DFT results

[DFT-r2SCAN] Zr2WRu3Si3 [Amm2], biaxial ε_∥ = -3%, (001) plane: maximum distance from Si to its first-shell neighbors = 2.753 Å, strain component in the direction normal to (001) = 2.744 %
[DFT-r2SCAN] CrSi [P21/c], -2% uniaxial strain along [100]: maximum distance from Si to its first-shell neighbors = 2.943 Å, mean lateral strain ε_lat = 0.592 %